| formula | symmetry | functional | shear modulus [GPa] | Young's modulus [GPa] | Poisson ratio | density [g/cm³] | hydrostatic bulk modulus [GPa] | universal anisotropy index | measured |
|---|---|---|---|---|---|---|---|---|---|
| tetragonal ordered Hf₀.₅Zr₀.₅NiPdIn | P4̄m2 | r2SCAN | 45.1 | 123 | 0.37 | 10.4 | 155 | 1.1 | - |
| tetragonal Ga₄Pr₉ | I4/m | r2SCAN | 21.6 | 55.7 | 0.29 | 6.60 | 44.3 | 0.56 | - |
| triclinic C₁₄H₁₂MnN₂O₄S | P1̄ | r2SCAN+rVV10 | 8.7 | 22.4 | 0.29 | 1.80 | 16.6 | 1.7 | - |
| hexagonal AuGeLa | P6₃/mmc | r2SCAN | 43.3 | 112 | 0.29 | 9.41 | 84.6 | 0.27 | - |
| tetragonal Ag₂CaMg₄ | P4₂/mnm | r2SCAN | 20.4 | 53.3 | 0.31 | 3.69 | 45.9 | 1.3 | - |
| Sr3CaS4 | Cmmm | r2SCAN+rVV10 | 37.6 | 92.2 | 0.23 | 3.42 | 56.3 | 0.50 | - |
| triclinic AgO₂₄P₆Ti₄ | P1̄ | r2SCAN | 44.0 | 109 | 0.24 | 3.21 | 67.7 | 1.2 | - |
| orthorhombic O₇P₂PbPd | Pnma | r2SCAN | 27.0 | 68.4 | 0.27 | 5.41 | 46.6 | 0.60 | - |
| triclinic Cs₂CdCr₄O₁₄·2H₂O | P1̄ | r2SCAN | 8.6 | 23.0 | 0.34 | 3.32 | 22.1 | 0.93 | - |
| triclinic Ba₂Te₃ | P1̄ | r2SCAN+rVV10 | 9.9 | 26.7 | 0.34 | 5.24 | 26.9 | 6.2 | - |
| BaAgGa2Al | I-4m2 | r2SCAN | 35.1 | 87.2 | 0.24 | 5.98 | 56.7 | 0.32 | - |
| LaRuGeO | P4/nmm | r2SCAN+rVV10 | 42.4 | 111 | 0.31 | 7.44 | 92.1 | 0.94 | - |
| C13H10N2O4 | P-1 | r2SCAN+rVV10 | 5.6 | 14.6 | 0.31 | 1.58 | 12.7 | 1.8 | - |
| tetragonal IrRhSi₂Sr₂ | P4̄m2 | r2SCAN+rVV10 | 35.7 | 83.9 | 0.18 | 6.02 | 27.6 | 3.9 | - |
| Y4PdZn2Al | R-3m | r2SCAN | 35.8 | 92.1 | 0.29 | 5.71 | 71.9 | 0.53 | - |
| tetragonal GaY₅Zn₄ | P4/mmm | r2SCAN | 40.8 | 102 | 0.25 | 5.68 | 66.7 | 0.50 | - |
| orthorhombic ClLiO₄ | Pnma | r2SCAN | 18.0 | 45.1 | 0.25 | 2.50 | 28.7 | 0.81 | density 2.43 g/cm³ (orthorhombic, 293 K) |
| triclinic C₂₈H₂₈CdCl₂N₈ | P1̄ | r2SCAN+rVV10 | 4.4 | 12.1 | 0.37 | 1.64 | 13.9 | 7.4 | - |
| wurtzite BrLi | - | r2SCAN | 7.2 | 19.5 | 0.35 | 2.88 | 21.0 | 0.03 | BrLi (Fm-3m): density 3.464 g/cm³ (298 K, given as specific gravity); BrLi (NaCl structure, Fm-3m): Young's modulus 37.67 GPa (polycrystal, 298 K, Voigt-Reuss-Hill average of single-crystal constants, from single-crystal elastic constants), bulk modulus 23.8 GPa (298 K, adiabatic); BrLi (rock salt, Fm-3m): shear modulus 15.06 GPa (295 K, Hill average of single-crystal elastic constants, ultrasonic pulse), Poisson's ratio 0.259 (300 K, Hill average of single-crystal elastic constants, ultrasonic pulse) |
| rhombohedral Pt₂RbSe₃ | R3̄m | r2SCAN+rVV10 | 16.9 | 43.4 | 0.28 | 7.52 | 29.5 | 1.6 | - |
| orthorhombic GaMgNiRu | Pmmm | r2SCAN | 87.7 | 222 | 0.27 | 7.91 | 158 | 0.35 | - |
| tetragonal ordered Mg₇In₀.₅Ga₀.₅ | P4/mmm | r2SCAN | 22.2 | 56.6 | 0.28 | 2.48 | 42.2 | 0.37 | - |
| ZnNiAlO4 | C2/c | r2SCAN+U | 87.7 | 230 | 0.31 | 5.30 | 199 | 0.77 | - |
| TiVMnFe | P4mm | r2SCAN | 74.6 | 175 | 0.17 | 6.53 | 87.3 | 0.07 | - |
| tetragonal Ca₂CoNZn | P4/mmm | r2SCAN | 42.7 | 106 | 0.25 | 4.05 | 65.7 | 2.1 | - |
| trigonal BBrO₃Sr₂ | P3̄m1 | r2SCAN | 29.8 | 75.7 | 0.27 | 4.11 | 50.8 | 0.80 | - |
| tetragonal LaSSe | I4/mmm | r2SCAN | 38.4 | 99.0 | 0.29 | 5.71 | 77.5 | 0.21 | - |
| tetragonal CSc₂YZn | P4/mmm | r2SCAN | 65.9 | 159 | 0.21 | 4.29 | 90.4 | 0.11 | - |
| tetragonal Cr₃Ir₄W | I4/mmm | r2SCAN | 148 | 369 | 0.24 | 16.4 | 238 | 0.64 | - |
| PtAg5 | Cm | r2SCAN | 34.6 | 95.0 | 0.37 | 12.1 | 124 | 0.31 | - |
| vlodavetsite (Ca₂Al(SO₄)₂ClF₂·4H₂O) | - | r2SCAN | 24.7 | 63.0 | 0.27 | 2.38 | 44.3 | 1.7 | - |
| orthorhombic MoPRh | Pnma | r2SCAN | 111 | 290 | 0.31 | 9.39 | 252 | 0.53 | - |